Simulation summary

r2SCAN run on MgCoGa (space group Imma) finished: partial DOS of Co 3d states at E_F per eV and Co atom = 0.69, partial DOS of Ga 4s states at E_F per eV and Ga atom = 0.032, partial DOS of Ga 4p states at E_F per eV and Ga atom = 0.26
r2SCAN run on triclinic Ag3(NO3)2(SCN) (space group P-1, No. 2) finished: stiffness matrix element C45 = -1.1 GPa, stiffness matrix element C46 = 0.9 GPa, stiffness matrix element C56 = 1.2 GPa
r2SCAN+rVV10 run on Rb2TlAgCl6 (space group P21/c) finished: V/N = 28 Å3/atom
r2SCAN run on Ba3SrY2Sb2O12 (space group R3) finished: B_0 = 142 GPa